First-principles data

crystal, case, functional, remark, adsorption energy (negative if bound) [eV]
Si(100)-(2×1) with one Cl on each dimer atom and adsorbed Mo(CO)6, "molecular adsorption, coverage 0.85 nm⁻²", RPA@PBEsol//r2SCAN+rVV10, not checked against measurements, -0.28